First-principles data

Ba2N6BrCl (space group Pm) by HSE06 hybrid DFT -> onset of strong absorption (10 per μm) 5.835 eV, reflectance at 589 nm 9.205 %, refractive index at 589 nm 1.871, extinction coefficient at 589 nm 0.000, refractive index at 193 nm 2.776, extinction coefficient at 193 nm 0.976
NaSbSe2 (space group C2/m) by TASK (remark: doubtful) -> hole mass (harmonic mean over directions) 0.784 m_e
Zr3Pt4Sb4 (space group I-42m), neutral Pt vacancy, 33-atom cell, from the pure elements by r²SCAN+D3(BJ) -> formation energy 2.42 eV
Rb-Na-Bi compound Rb2NaBi (space group Cmcm) by HLE17 -> computed band gap 0.58 eV
SnSb3 (tin antimonide) (space group Pmm2) by HSE06 hybrid DFT -> density of states within about 0.4 eV of the Fermi level 0.369 states/eV per atom
Ti4Pd (space group I4/mmm), Ta substituting for Ti (next to 1 Pd and 13 Ti), 1 in 20 by r²SCAN+SOC -> density of states within about 0.4 eV of the Fermi level 1.145 states/eV per atom
Sc-Hf-Au compound ScHfAu4, thin (010)-oriented layer, film thickness ca. 9 Å, Miller indices {100} in the underlying tetragonal lattice, Ag substitution at the outermost Au positions by HSE06 hybrid DFT -> density of states within about 0.2 eV of the Fermi level 0.398 states/eV per atom
Ti-Co compound Ti2Co (space group Fd-3m) by r2SCAN meta-GGA -> density of states within about 0.4 eV of the Fermi level 1.115 states/eV per atom
Ni-Cu-Al compound NiCuAl3 (space group R3m), (11-20) surface plane, 5.5 Å thin film by mBEEF (remark: doubtful: it includes the strain energy of another functional's geometry) -> surface energy 1.40 J/m2
CsAgPbF6 (cesium silver lead fluoride) (space group P312), neutral interstitial Li, 27 atoms per supercell, pure elements as reference by r²SCAN+rVV10 -> formation energy -3.55 eV
Ti3B2 (titanium boride) (space group P4/mbm), Zr-for-Ti substitution (12-fold site), sublattice concentration 1/18 by TPSS (remark: doubtful: it includes the strain energy of another functional's geometry) -> substitution energy 0.83 eV
Rh-Pt compound Rh2Pt7 (space group P-31m) by GGA-PBEsol -> computed band gap 0.00 eV
Hf-Rh-Au compound Hf4RhAu (space group P4/mmm), Y-for-Hf substitution (13-fold site), sublattice concentration 1/16 by r²SCAN+SOC (remark: doubtful: it includes the strain energy of another functional's geometry) -> substitution energy 0.89 eV
Zr6C2N3O (space group C2/m) by GGA-PBEsol -> computed band gap 0.00 eV
In3NAsSb (space group Cm), neutral In vacancy (site 2 of 3), 36 atoms per supercell, pure elements as reference by DFT-LDA (remark: doubtful: it includes the strain energy of another functional's geometry) -> formation energy 2.11 eV
SmCoSb2 (space group P4/nmm), (101) surface, 7.8 Å film by GGA-PBEsol -> mean distance to the nearest neighbour 2.678 Å, distance between the film's outermost nuclei 6.910 Å, shortest distance between two atoms 2.407 Å